BaNi3P7 (space group #44), (110) surface, NSP calculation | r²SCAN (remark: perhaps lowered by a distortion) | surface energy γ: 0.3 J m⁻²
Sc4As3Te (space group #166), (10-17) surface | GGA-PBEsol | surface energy γ: 1.0 J m⁻²